First-principles data

Cs8Cd7In8RuF48 [Cm] / r2SCAN meta-GGA / density 4.86 g/cc / E_compound − E_competing phases 27 meV/atom / atomization energy per atom 3.86 eV/atom
SmCuPb [P6_3mc] / r2SCAN meta-GGA / density 10.02 g/cc / E_compound − E_competing phases 26 meV/atom / N(EF) 0.13 per eV per atom
Y2Fe2Ga2C [C2/m] / DFT (PBEsol) / density 6.57 g/cc / E_compound − E_competing phases -19 meV/atom / N(EF) 0.49 per eV per atom
AgAl5Se8 [P-42m] / r²SCAN+rVV10 / density 4.24 g/cc / E_compound − E_competing phases 14 meV/atom / atomization energy per atom 4.01 eV/atom
BaS2 [C2/c] / r²SCAN+rVV10 / density 3.82 g/cc / E_compound − E_competing phases 6 meV/atom / atomization energy per atom 4.48 eV/atom; vs measured: density 3.84 g/cm³ (YbS2 type, single crystal, X-ray density, X-ray diffraction)
Sm2CuIn3 [P3m1] / r2SCAN meta-GGA / density 7.96 g/cc / E_compound − E_competing phases 4 meV/atom / N(EF) 0.14 per eV per atom
W2O5 [P2/m] / r²SCAN+U / density 7.89 g/cc / E_compound − E_competing phases 46 meV/atom / N(EF) 0.13 per eV per atom
MgSnO3 [R3c] / r2SCAN meta-GGA / density 5.70 g/cc / E_compound − E_competing phases 6 meV/atom / atomization energy per atom 5.01 eV/atom
Be31NiO32 [Fmm2] / r2SCAN meta-GGA / density 3.04 g/cc / E_compound − E_competing phases 42 meV/atom / atomization energy per atom 6.21 eV/atom
CaRh2Sn4 [Pnma] / r2SCAN meta-GGA / density 8.10 g/cc / E_compound − E_competing phases 6 meV/atom / atomization energy per atom 4.30 eV/atom / N(EF) 0.29 per eV per atom
YInO3 [P63cm] / r²SCAN+rVV10 / density 6.02 g/cc / E_compound − E_competing phases 4 meV/atom / atomization energy per atom 6.02 eV/atom
LiSr2Zn [Amm2] / r2SCAN meta-GGA / density 2.96 g/cc / E_compound − E_competing phases 26 meV/atom / atomization energy per atom 1.74 eV/atom / N(EF) 0.77 per eV per atom